Computed values

An O atom (bonded to 1 In and 2 Ga at 1.86 to 2.25 Å) in non-crystalline In-Ga oxide of metal composition In:Ga = 1:5 (defect-free, quenched sample 1) was studied in r²SCAN with semicore states (remark: such values missed their lab check; a learned potential made the glass), where its C_Q (e²qQ/h) of ¹⁷O equals 4.02 MHz.
Within rev-vdW-DF2, F* + NH3* → HF* + NH2* on Al-terminated Al3Ti(110) is found to have a r(N···H) of the scissile bond in the transition structure of 1.80 Å, a forming H-F bond distance at the TS of 0.98 Å, a modulus of the imaginary harmonic frequency of the transition structure on a rigid slab of 178 cm⁻¹, a net atomic Bader charges summed over the adsorbate in the transition state of -0.89 e and a ZPE difference between transition state and initial state of -0.08 eV.
Within rev-vdW-DF2//r²SCAN+rVV10, O/Ru(0001) with 7.9 O atoms nm⁻² adsorbed on the originally clean surface (0.76 nm² cell) (remark: r2SCAN+rVV10 missed its lab check on level shifts) is found to have an E_vac − EF of 5.97 eV and a Φ(modified) − Φ(unmodified) of 0.74 eV.
Interstitial H next to interstitial H in hexagonal La2O3 [P-3m1] (charge -1, spin 1/2, about C2 symmetry, nucleus: La with 7 O at 2.35 to 2.76 Å, 4.81 Å from the atom with the most spin, mean of 2 alike) was studied in HSE (remark: this charge is never the stable one), where its Voronoi atomic spin population ρ equals 0.003 electrons, its atomic p spin population ρp (PAW sphere) equals 0.001 electrons, its atomic d spin population ρd (PAW sphere) equals 0.001 electrons and its atomic f spin population ρf (PAW sphere) equals 0.001 electrons.
Within r²SCAN-D4/SMD//B3LYP-D4, the aqueous cleavage of the Si-N bond of Si(OSi(OH)3)(OH)2-NHSiH3 (a cluster model of nitride with silica on it) by HF2⁻ (3 further explicit waters, etchant at 1 mol/L, associative path) (remark: this method missed its lab check) is found to have a G_rel of the reactant complex (RC) at 25 °C, with the infinitely separated reactants set to zero of -9.7 kJ/mol, a ΔG of TS1 for Si-F bond formation at 25 °C with respect to the separate reactants of 28.8 kJ/mol, a relative Gibbs energy of intermediate 1 (adduct, 25 °C, separated reactants = 0) of 5.8 kJ/mol, a relative Gibbs energy of TS2 (2 H transfers, 25 °C, separated reactants = 0) of 22.4 kJ/mol, a second-intermediate free energy referenced to the free reactants (adduct, 25 °C) of -26.9 kJ/mol and a Gibbs energy ΔG of the Si–N bond-breaking transition state TS3 at 25 °C referenced to infinitely separated reactants of -15.3 kJ/mol.
Within GGA-PBEsol, the densely packed, square-faceted A step on the (111) facet of cobalt disilicide (fluorite structure, unreconstructed, terrace ending in a whole Si-Co-Si layer, one layer high, from the vicinal (223) surface with terraces 15.2 Å wide, third lowest-energy edge termination in PBEsol at midway chemical potentials, whose least coordinated atom is Co with 4 neighbours, with 1 fewer Si atom per period than the crystal and its terraces would have) (remark: the same calculation in r2SCAN+rVV10 missed its lab check) is found to have a formation energy per step period at the center of the chemical potential range bounded by the pure elements of 1543 meV, a step formation energy β per unit length (chemical potentials halfway between the elemental limits) of 410.6 meV/Å, a step energy per repeat unit under Co-rich conditions (Δμ_Co = 0 relative to elemental Co) of 1105 meV and a step energy per repeat unit under Si-rich conditions (Δμ_Si = 0 relative to elemental Si) of 1980 meV.
Within HSE06 on r²SCAN geometries, an In atom (bonded to 6 O; 2.62 Å from the defect) at interstitial H (charge -1; as a hydroxyl; nearest metals In at 2.6 Å, Zn at 2.6 Å, In at 2.6 Å, In at 2.6 Å and Zn at 2.7 Å) in amorphous indium gallium zinc oxide with an atomic ratio of In:Ga:Zn = 2:1:1 (remark: such values missed their lab check, which had only other elements; a learned potential made the glass; it may ionize in a larger cell; metals trap two of the electrons, and in HSE06 such forms are almost never as stable as charge +1) is found to have a nuclear quadrupole interaction constant C_Q(¹¹⁵In) of 197 MHz.
H at the coincidence interface of Mo(110) with Al-terminated α-Al2O3(0001) (one solute atom per 0.77 nm², matched at 11:4 surface cells, rotated by 7.1°, Al2O3 strained by 2.4% and -3.9%) was studied in r²SCAN (remark: not checked against measurements; an idealized interface, with no sites tried inside the Al2O3; the cell's two interfaces act on each other across the thin layer), where its E_seg,FS (interstitial site in bulk Mo, solute on the Mo fracture surface, negative if favourable) equals -1.45 eV.
a free-standing rutile (P42/mnm) TiO2(101) slab with 2 cation layers (bare) was studied in r²SCAN+rVV10 (remark: the same calculation in HSE06 missed its lab check; the k-mesh can miss a band edge), where its depth of the bulk valence band maximum below the average of the two surface vacuum levels equals 6.54 eV.
interstitial C at the asymmetric 52.2° grain boundary (3 -4 0)/(2 -11 10) (Σ75) in bcc Mo (site ranked 118 of 140 from the most stable by a learned potential, 0.67 solute atoms per nm²) was studied in r²SCAN + Landauer transport (remark: this method missed its lab check on pure metals' clean boundaries), where its increase in resistance-area product over the clean boundary equals 0.023 fΩ m², its specific resistance equals 0.968 fΩ m², its average probability that an electron coming from the (3 -4 0) grain is reflected equals 53.6 %, its average probability that an electron coming from the (2 -11 10) grain is reflected equals 52.9 % and its Landauer conductance per unit area equals 0.5503 ×10¹⁵ S/m².
The reaction P-O + HF → P-F + H-O of one molecule with one P-O bond in borophosphosilicate glass with three B and two P to 14 Si (modelled as Si28B6P4O75) (at one 1.57 Å bond picked as typical, with the attacked P bonded to 4 O, and the leaving O to 1 P and 1 Si at an angle of 134° to the bond) was studied in r²SCAN+rVV10 (remark: barely checked against measurements; the glass is a bond-switching model; other bonds change too; probably about 0.2 eV too low, to judge by coupled cluster on molecules; the highest of 2 saddles; the H passes by way of another atom; a higher saddle may lie on the way), where its energy of the activated complex relative to the free gas and the bare glass equals 0.86 eV and its barrier height from the molecule's lowest-energy configuration adjacent to the bond equals 1.52 eV.
An In atom (neighbours O at 2.10, 2.10, 2.21 and 2.21 Å; H at 1.85 Å; nearest metal Ga at 3.18 Å; 1.85 Å from the defect) at an O vacancy holding one H (charge +1; as H on metal; the missing O was bonded to 3 Ga; nearest metals Ga at 1.6 Å, Ga at 2.1 Å, Ga at 2.7 Å, Ga at 2.8 Å and In at 3.3 Å) in non-crystalline InGaZnO4 formed by cooling at 3 kelvin per picosecond was studied in LAK on r²SCAN geometries (remark: such values missed their lab check, which had only other elements; a learned potential made the glass; includes a lasting rearrangement of the glass), where its nuclear quadrupole interaction constant C_Q(¹¹⁵In) equals -182 MHz and its η (EFG) equals 0.80.